## W(110), with half a layer of O in threefold hollows (2×1), tricarbonyl(trimethylenemethane)ruthenium adsorbed on a full inhibitor layer of aniline (bound by aniline → C6H6N* + ½ H2; 3.5 per nm²), 1.70 nm² cell
optB88-vdW//r²SCAN+rVV10 results
remark: not checked against measurements
energy of molecular adsorption, with negative values meaning bound: -0.55 eV

## Ru(0001) (clean surface), reaction C8H17S* + H2 → OctSH + H* at a full inhibitor layer of 1-octanethiol (bound by OctSH → C8H17S* + ½ H2; 5.7 per nm²), lateral cell area 1.57 nm², under 10 Pa of gas
transition-state theory on optB88-vdW//r²SCAN+rVV10 results
remark: r2SCAN+rVV10 missed its lab check on layers' densities and losses; a lower path may exist; the loss may only thin the layer
log10(r_net / s⁻¹) per site at 150 °C, competing reactions neglected: -27.8
log10(r_net / s⁻¹) per site at 250 °C, competing reactions neglected: -20.6
log10(r_net / s⁻¹) per site at 350 °C, competing reactions neglected: -15.8
log10(r_net / s⁻¹) per site at 450 °C, competing reactions neglected: -12.3

## hydroxylated monoclinic HfO2(-111), with 2.3 terminal OH and 2.3 bridging OH per nm², reaction MoF6 → MoF5* + F*, 1.31 nm² cell, gas at 10 Pa
transition-state theory on optB88-vdW//r²SCAN+rVV10 results
remark: r2SCAN+rVV10 missed its lab check on sticking probabilities; a higher saddle may lie on the way; an unconfirmed saddle; from a constrained structure, not a true saddle; includes a rearrangement of the surface; other bonds change too; the adsorbed and transition states count from slightly different forms of the surface; the adsorbed molecule has a nearly broken bond; the product can fall back, so it assumes a further step that takes 1 s
log10(r_net / s⁻¹) per site at 150 °C, competing reactions neglected: 0.2
log10(r_net / s⁻¹) per site at 250 °C, competing reactions neglected: 0.6
log10(r_net / s⁻¹) per site at 350 °C, competing reactions neglected: 0.9
log10(r_net / s⁻¹) per site at 450 °C, competing reactions neglected: 0.8

## TiN (100), bare, reaction [C4H9S]* + AlH3(NMe3) → H* + [C4H9S]AlH2(NMe3) (AlH3(NMe3) = trihydrido(trimethylamine)aluminium) at a full inhibitor layer of butanethiol (bound by BuSH → C4H9S* + ½ H2; 5.6 per nm²), less one molecule per cell,, lateral cell area 1.78 nm², under 10 Pa of gas
transition-state theory on r²SCAN+rVV10 results
remark: not checked against measurements; from a constrained structure, not a true saddle; its electronic state is in doubt; the products lie above the transition state; the reference layer relaxed to a lower form; the top may be a constrained point on the way into the layer; with estimated vibrations
Ea(from adsorbed state, 250 °C) in the Arrhenius rate law: 0.46 eV
log10 of the frequency factor for reaction of the adsorbed molecule in s⁻¹ at 250 °C: 12.1
log10 of the forward rate constant from the adsorbed state (s⁻¹) at 250 °C: 7.6